compound & symmetry & case & theory & result \\
\hline
Zr₂Ti₂NbWN₆ & P3m1, no. 156 & (1+1) SL & PET-MAD-S 1.6 (machine-learned potential) & formation energy per atom -1.46 eV per atom \\
CsRbSn₂Br₆ & P4/mmm, no. 123 & (2+2) SL & DFT (PBE) & mass density 3.795 g/cm^3; mean nearest-neighbour distance 3.178 Å; unit cell dimension a 5.892 Å; c-axis length 23.57 Å; average bond length from Cs to its 12 closest atoms 4.191 Å; average bond length from Rb to its 12 closest atoms 4.143 Å \\